Computed values

Formula, Space group, Case, Method, B0 [GPa]
copper scandium oxide, R-3m, cell parameters taken from CuGaO2, LDA, 243